DFT-PBEsol run on monoclinic FeCoPtNi (Pm, monoclinic) finished: mean interatomic distance between platinum and its 12 nearest neighbouring atoms = 2.600 angstrom